First-principles data

Within optB88-vdW//r²SCAN+rVV10, the reaction Ru(tmm)(CO)3 → Ru(tmm)(CO)2* + CO* (Ru(tmm)(CO)3 = tricarbonyl(trimethylenemethane)ruthenium) at a full inhibitor layer of pyridine (bound by pyridine → C5H4N* + ½ H2; 4.7 per nm²), less one molecule per cell, on Cu (111), bare (1.48 nm² supercell) (remark: not checked against measurements; an unconfirmed saddle; the inhibitors move aside, over an unknown barrier) is found to have a transition-state energy (relative to the separated reactants) of 1.44 eV, an activation barrier (from the adsorbed state) of 2.19 eV and a shift of the transition-state energy by the inhibitor (inhibited less uninhibited surface, each at its best site) of 1.48 eV.

Within r²SCAN+rVV10, the reaction SiH2Cl* → SiH2* + Cl* (decomposition of an adsorbed fragment; the group's Cl moves to a surface Si atom that is three or more bonds from its site, and its Si atom bonds to a surface Si atom that is two bonds from its site) at the two atoms of one dimer (Si-SiH2Cl and Si-Cl) on otherwise clean Si(001)-2×1 with in-plane strain ε∥ = −1.5% (2.29 nm² surface cell) (remark: not checked against measurements; a state with two lone dangling bonds may have a lower, spin-polarized form) is found to have a reaction energy of -0.65 eV.

Within HSE06 on r²SCAN geometries, an O atom (bonded to 1 Ga and 2 Zn; 3.72 Å from the defect) at interstitial H (charge +1; as a hydroxyl; nearest metals Ga at 2.4 Å, Ga at 2.6 Å, Zn at 2.7 Å, Zn at 2.9 Å and In at 3.2 Å) in underdense amorphous InGaZnO4 of density 4.75 g/cm³ (remark: such values missed their lab check; a learned potential made the glass) is found to have a quadrupole coupling C_Q of ¹⁷O of 5.86 MHz.

Within r2SCAN, an ordered alloy with Si substituting for 1 of 2 Ge atoms in germanium in Fd-3m, cubic (cell formula GeSi, SG F-43m, charge 0, tensile axis [111], other σij = 0) is found to have a distance between the Ge-Si neighbours that the load stretches most (at 12.5% tensile strain) of 2.650 Å, a distance between the Ge-Si neighbours that the load stretches most (at 15% tensile strain) of 2.723 Å, a distance between the Ge-Si neighbours that the load stretches most (at 17.5% tensile strain) of 2.799 Å, a distance between the Ge-Si neighbours that the load stretches most (at 20% tensile strain) of 2.880 Å and a distance between the Ge-Si neighbours that the load stretches most (at 22.5% tensile strain) of 2.977 Å.

LaAuCd in P-62m, hexagonal (r2SCAN-optimized geometry) was studied in r²SCAN + spin-orbit coupling + Boltzmann transport with a constant mean free path (remark: the same calculation in r2SCAN missed its lab check; a component's sign depends on the scattering that is assumed), where its ordinary weak-field Hall coefficient at 295 K (negative if electron-like) (field along a) equals 0.541 ×10⁻¹⁰ m³/C, its ordinary weak-field Hall coefficient at 295 K (negative if electron-like) (field along c) equals 2.83 ×10⁻¹⁰ m³/C and its ordinary weak-field Hall coefficient at 295 K (negative if electron-like) (averaged over directions) equals 1.30 ×10⁻¹⁰ m³/C.

Within transition-state theory on optB88-vdW//r²SCAN+rVV10, the reaction NH2* + EtOH → OEt* + NH3 (EtOH = ethanol) on AlN(0001) slab in which three of every four top aluminum atoms carry NH2 and the fourth carries NH3 (1.00 nm² surface unit cell, gas-phase pressure of 10 Pa) (remark: r2SCAN+rVV10 missed its lab check on sticking probabilities; an unconfirmed saddle; the polar slab has an unscreened field; with estimated vibrations) is found to have a Arrhenius activation energy of the reaction from the adsorbed state (250 °C) of 2.96 eV, a log10 of the rate constant of the reaction from the adsorbed state in s⁻¹ (250 °C) of -15.6 and a log10 of the reaction probability per collision (250 °C) of -30.7.

the second intermediate in the aqueous cleavage of the Ge-Ge bond of GeH2(GeH3)-GeH3 (a cluster model of germanium) by NH3 (3 further explicit waters, etchant at 1 mol/L, direct path with no adduct; at this point: with the bond broken and a new group on the center) was studied in B3LYP-D4/C-PCM, where its Ge-Ge distance (bond to the leaving group) equals 4.314 Å.

Within r²SCAN on r²SCAN+rVV10 geometries, reacted AlMe2(OiPr) (split into C4H10AlFO (with F from the slab, on F) and CH3 (on Si)) on β-Si3N4(0001) with 6.0 F and 6.0 NH per nm² (surface coverage 0.67 nm⁻²) (remark: other products may be lower) is found to have a shift of the vacuum level by the adsorbate (relative to the adsorbate-free surface) of -0.03 eV.